Computed values

According to HSE06 on r²SCAN geometries, an extra La atom in porous organosilicate glass (SiCOH) with two methyl groups to three Si (charge 0 e, most stable site in each amorphous cell, cell-averaged) (remark: not checked against measurements; the glass is a bond-switching model) has an insertion energy relative to an isolated La atom of -2.88 eV.
According to r²SCAN+rVV10, the band of the O-H stretch of weakly hydrogen-bonded OH bonded to Ga (the higher in wavenumber of 2 such; one mode per cell) on GaN(0001) with Ga on-top site coverages θ(OH) = 0.75 and θ(H₂O) = 0.25 (simulation cell of 1.0 nm²) (remark: the slab has an unscreened polarization field) has a d_avg of the bonds involved in the stretching mode of 0.964 Å, a Cartesian IFC between the bonded atoms in the bond direction of 49.0 eV/Å² and a H···O hydrogen bond distance of 2.59 Å.